Within r2SCAN, Be substituting for Re at the I2 intrinsic stacking fault on (0001) in Re in P6_3/mmc, no. 194 (remark: this method missed its lab check; the reference site may not be converged) is found to have a change in fault energy per 1% of sites, estimated for a dilute random solid solution of 15.8 mJ/m².